DFT results

compound; system; method; remark; C_Q(¹⁷O) [MHz]
melt-quenched amorphous InGaZnO4 (quench rate 270 K/ps); O atom (bonded to 2 Ga and 1 Zn at 1.81 to 1.91 Å), defect-free, quenched sample 3; LAK on r²SCAN geometries; "such values missed their lab check; a learned potential made the glass"; 4.38